Computed values

| Formula | Space group | System | Theory | Relative weight of the Wigner coherence term in κ_lat at 300 K (BTE with an ML interatomic potential) [%] | Fractional four-phonon scattering rate Γ4/Γ_tot of heat-carrying phonons at 300 K from the Boltzmann transport equation (BTE) using an ML interatomic potential [%] | Phonon MFP at 50% of cumulative κL at 300 K from the Boltzmann transport equation with an MLIP [nm] | aa component of the lattice thermal conductivity tensor at 300 K (phonon Boltzmann equation, ML interatomic potential) [W/m-K] | κ_lat along the b axis at 300 K from the phonon Boltzmann equation with a machine-learned potential [W/m-K] | Lattice contribution to the c-axis thermal conductivity at 300 K from Boltzmann transport theory with a machine learning potential (MLP) [W/m-K] |
|---|---|---|---|---|---|---|---|---|---|
| sodium cuprate(III) | Cmcm, No. 63 | temperature: 300 | Boltzmann equation in PET-MAD, on a structure that the potential relaxed and DFT didn't | 2.00 | 17.0 | 16.8 | 30.06 | 3.59 | 5.40 |
| Na₂NiSnO₄ | C2/m, No. 12 | temperature: 300 | Boltzmann equation in PET-OMat, on a structure that the potential relaxed and DFT didn't | 18.43 | 5.2 | 24.3 | 4.06 | 3.60 | 3.30 |
| KNaLiAs | R3m, No. 160 | temperature: 300 | Boltzmann equation in PET-MAD, on a structure that the potential relaxed and DFT didn't | 5.74 | 23.7 | 15.1 | 2.00 | 2.00 | 0.82 |
| cadmium tetraphosphide | P2₁/c, No. 14 | temperature: 300 | Boltzmann equation in PET-MAD, on a structure that the potential relaxed and DFT didn't | 11.13 | 13.3 | 3.0 | 0.86 | 1.50 | 1.23 |
| MgZn2O3 | Imm2 | temperature: 300 | Boltzmann equation in PET-MAD, on a structure that the potential relaxed and DFT didn't | 0.40 | 7.5 | 116.3 | 39.82 | 32.41 | 34.14 |
| CsZnAlAs₂ | I-4m2, No. 119 | temperature: 300 | Boltzmann equation in PET-MAD, on a structure that the potential relaxed and DFT didn't | 4.57 | 21.6 | 9.4 | 2.25 | 2.25 | 0.72 |
| zircon-type tantalum borate | - | temperature: 300 | Boltzmann equation in PET-MAD, on a structure that the potential relaxed and DFT didn't | 1.15 | 3.3 | 178.9 | 37.28 | 37.28 | 46.41 |
| VIrSn | F-43m, No. 216 | temperature: 300, grain: 50 | Boltzmann equation in PET-MAD, on a structure that the potential relaxed and DFT didn't | 0.87 | 11.8 | 55.0 | 10.24 | 10.24 | 10.24 |
| ZnHfN2 | P-4m2 | temperature: 300 | Boltzmann equation in PET-MAD, on a structure that the potential relaxed and DFT didn't | 0.15 | 6.3 | 93.6 | 48.67 | 48.67 | 29.09 |
| BeTe | F-43m | temperature: 300 | Boltzmann equation in PET-MAD, on a structure that the potential relaxed and DFT didn't | 0.00 | 14.0 | 169.2 | 74.89 | 74.89 | 74.89 |
| Cu₂CdO₄ | I4₁/a, No. 88 | temperature: 300 | Boltzmann equation in PET-MAD, on a structure that the potential relaxed and DFT didn't | 4.41 | 5.0 | 43.3 | 8.08 | 8.08 | 8.50 |
| Mg3WO6 | R3 | temperature: 300 | Boltzmann equation in PET-MAD, on a structure that the potential relaxed and DFT didn't | 5.84 | 3.3 | 30.8 | 6.53 | 6.53 | 6.72 |